Calculated properties

We ran r²SCAN shifted to the HSE06 gap on monoclinic Ba2Cu2ZrS5 (C2/m, #12) and found that its theoretical absorption onset relative to the band gap is 0.29 eV, its optical absorption edge at 10 μm⁻¹ (direct transitions only) is 2.63 eV, its direct optical absorption coefficient α at λ = 589 nm is 2.5 per μm and its theoretical maximum power conversion efficiency of a 0.5 μm thick solar cell from direct absorption is 21.8 %.